When the reaction Ru(Me-amd)(CO)2* → Ru(CO)2* + Me-amd* on Ru(10-11) (Me-amd: N,N'-dimethylacetamidinate) is calculated with r²SCAN+rVV10//rev-vdW-DF2 (remark: the same calculation in rev-vdW-DF2 missed its lab check), the forward barrier Ea,fwd, referenced to the adsorbed reactant is 0.51 eV.